Calculations on the band of the C-C stretch of CH bonded to two C and Hf (the lower in wavenumber of 2 such; one mode per cell) at the reacting site after the step O-Hf(C5H5)(NMe2)2* → O-HfH(C5H5)(NMe2)* + MeN=CH2 (earlier: HfCp(NMe2)3 binds at O-H and loses NMe2 as HNMe2) on OH-terminated α-cristobalite SiO2(101) with 4.9 single Si-OH groups per nm² (simulation cell of 1.6 nm²) with rev-vdW-DF2 (remark: such values missed their lab check in r2SCAN+rVV10; the product may have lower forms) yield a vibrational frequency in the harmonic approximation of 1124 cm⁻¹.